Ca2AlTaO6 (P21/c); DFT-r2SCAN; conduction-band Fröhlich electron–phonon coupling constant 3.56; electron polaron binding energy E_p 305 meV; polaron mass for electrons 3.8 mₑ; effective LO phonon energy ħω_LO 82 meV